Simulation summary

rev-vdW-DF2 predicts that CH2CNCH2* → CH2CN* + CH2* on Si-terminated NiSi2(111) (remark: not checked against measurements) has a reaction energy (each species adsorbed separately) of 0.07 eV.
r2SCAN+rVV10 predicts that the C2H4/β-Si3N4(0001) adsorption system with site densities of 6.0 per nm² for OH and 6.0 per nm² for NH (coverage 0.67 per nm², intact) (remark: not checked against measurements; the surface is metastable, as it has a lower form) has an adsorption energy (negative if bound) of -0.29 eV.
HSE06 (relaxed in HSE06) gives the O-site N dopant in low-density a-InGaZnO4 (5.53 g/cc) (at an O site originally bonded to In at 2.13 Å, In at 2.16 Å, In at 2.22 Å, In at 2.34 Å) (remark: a learned potential made the glass; not checked against measurements, and a related check on crystals missed; one site in one model) a reaction energy of filling the O vacancy (negative if favourable) (from ½N2, charge 0 when empty and -1 when filled, Fermi level at the conduction band minimum) of 0.36 eV and a reaction energy of filling the O vacancy (negative if favourable) (from ½N2, charge +2 when empty and -1 when filled, Fermi level at the conduction band minimum) of -0.94 eV.
detailed balance with unit sticking on r2SCAN+rVV10//rev-vdW-DF2 predicts that POF3(ads) on Ir(111) (remark: the same calculation in rev-vdW-DF2 missed its lab check on binding energies) has a log10 of the desorption rate constant in s⁻¹ (200 °C) of 10.7, a log10 of the desorption rate constant in s⁻¹ (300 °C) of 11.8 and a log10 of the desorption rate constant in s⁻¹ (400 °C) of 12.5.
r2SCAN+rVV10 predicts that a full inhibitor layer of HCOOH (bound by HCOOH → CHO2* + ½ H2) on bare Cu(111) (1.48 nm² cell, 6.7 molecules per nm²) (remark: this method missed its lab check on layers' densities and losses) has a mean reaction energy per molecule of -0.83 eV and a reaction energy of putting back the most weakly held molecule of -0.81 eV.
LAK on r2SCAN geometries gives an O atom (of a hydroxyl; neighbours Ga at 1.92 Å (which has 5 O), Zn at 2.03 Å (5 O), In at 2.35 Å (4 O); H at 0.975 Å; 0.98 Å from the defect) at interstitial H (charge -1; as a hydroxyl; nearest metals Ga at 2.4 Å, Zn at 2.6 Å, Ga at 2.6 Å, Ga at 2.6 Å and In at 2.9 Å) in amorphous indium gallium zinc oxide with an atomic ratio of In:Ga:Zn = 2:1:1 (remark: such values missed their lab check; a learned potential made the glass; the structure isn't a minimum in HSE06; metals trap two of the electrons, and in HSE06 such forms are almost never as stable as charge +1; includes a lasting rearrangement of the glass) a quadrupole coupling C_Q of ¹⁷O of -6.24 MHz and a field-gradient asymmetry η of 0.40.
r2SCAN predicts that O_i near the a-Al2O3/a-InGaZn4O7 interface (2.3 Å into the amorphous Al2O3 from interface 2, bonded to 3 Al at charge 0, bonded to 3 Al at charge -2, Fermi level at the VBM of amorphous InGaZn4O7, against O2 molecules) (remark: one site in one model; the defect moves or rebonds away from this site; not checked against measurements) has a formation energy (charge 0) of 0.52 eV.
RPBE gives Br2 adsorbed on bare C54-TiSi2(001) (coverage 0.64 per nm², reacted: split into 2 × Br (on Ti), 1 Br-Br bond opened) (remark: not checked against measurements; the thin slab distorts; the surface is metastable, as it has a lower form) a reactive adsorption energy from the gas (negative if exothermic) of -4.37 eV.
r2SCAN + Landauer transport gives F at the symmetric (10-11)[1-210] tilt GB in Ru (hcp) (substituting for Ru, 7.6 solute atoms per nm²) (remark: this method missed its lab check on pure metals' clean boundaries; the solute changed the boundary's structure) a specific resistance added to the clean boundary's of 0.461 fΩ m², a specific resistance of 0.744 fΩ m², a mean electron reflection probability of 54.7 % and a Landauer conductance per area of 0.7352 ×10¹⁵ S/m².
r2SCAN+rVV10 gives single Fe atom on free-standing ML 1H-WSe2 with an in-plane Se divacancy, both vacancies in the top face at adjacent sites (where it lands from above, in a periodic sheet of 79 atoms) a highest filled level relative to the vacuum (on the atom's side) of -4.63 eV and a lowest empty level relative to the vacuum (on the atom's side) of -4.06 eV.
r2SCAN + Landauer transport gives the bcc Ta(110)/fcc Rh(111) interface (listed from the bottom up, matched at 9:11 surface cells, strained by up to 0.3%, each crystal's close-packed rows turned from the last one's by 5°) (remark: this method missed its lab check; an idealized interface; it has moments that may be an artifact) a specific resistance of 0.855 fΩ m², a mean electron reflection probability (incident from the lower Ta) of 57.4 %, a mean electron reflection probability (incident from the upper Rh) of 66.9 % and a Landauer conductance per area of 0.7275 ×10¹⁵ S/m².
rev-vdW-DF2 on r2SCAN+rVV10 geometries predicts that the reaction Si-O + H2O → Si-OH + H-O of one molecule with one Si-O bond in organosilicate glass (SiCOH) with CH3/Si = 2/3 (Si27C18O45H54 model) (at one 1.62 Å bond picked as typical, with the attacked Si bonded to 3 O and 1 C, and the leaving O to 2 Si at an angle of 150° to the bond) (remark: the same calculation in r2SCAN+rVV10 missed its lab check on reaction energies; the glass is a bond-switching model) has a reaction energy (from the free gas and the empty glass, negative if favourable) of 0.12 eV.
ωB97X-D3(BJ) predicts that gaseous Hf(OSiH2OSiH2(cyclo[CHCHCHCHCH]))(CH3)2Cp has a dipole moment of 1.31 D.
RPBE//r2SCAN+rVV10 predicts that the reaction AsH3(g) → AsH2* + H* (dissociative adsorption) at the two atoms of one dimer (bare Si and bare Si) on clean Si(001)-(2×1) with one As atom in the nearest equivalent top-layer site not bonded to the reaction site (2.36 nm² cell) (remark: r2SCAN+rVV10 missed its lab check on barriers; a lower path may exist; the adsorbed state is at another site) has an activation barrier (from the adsorbed state) of 0.58 eV.
rev-vdW-DF2 gives Co(CH3N(CH2)CH2CH2N(CH3)CH3)Cl2* → CoCl2* + CH3N(CH2)CH2CH2N(CH3)CH3* on the Al/Co-terminated CoAl(110) surface (remark: the barrier may be too low, as DFT didn't follow the whole path) a Co-N distance in the transition state (breaking bond) of 2.64 Å, a magnitude of the transition state's imaginary frequency (rigid slab) of 42 cm-1, a net Bader charge on the adsorbate in the transition state of -1.64 e and a zero-point correction to the forward barrier of -0.06 eV.
r2SCAN ΔSCF on r2SCAN+rVV10 geometries gives a C atom (in C2F3O; bonded to 3 F and C) of reacted CF3COOH (split into OH (on Co and Si) and C2F3O (on Co and Si)) on bare CoSi2(111) slab whose topmost trilayer is Si–Co–Si (coverage 0.91 per nm²) (remark: its lab check passed, but had no case like this; other products may be lower) a core-level C 1s binding energy (from the Fermi level, calibrated to one measured line) of 291.26 eV.